DFT results

## monoclinic Al₃Ta₄Ti₂C₃ (C2/c)
r2SCAN meta-GGA results
shear modulus: 135 GPa
Young's modulus: 327 GPa
Poisson ratio: 0.21
density: 9.20 g/cm³
hydrostatic bulk modulus: 186 GPa
universal anisotropy index: 0.06

## orthorhombic HfSe₂Cl₁₂ (Fdd2)
r2SCAN + spin-orbit coupling results
valence spin splitting: 0.00 meV
conduction spin splitting: 34 meV
conduction spin splitting coefficient α: 0.12 eV Å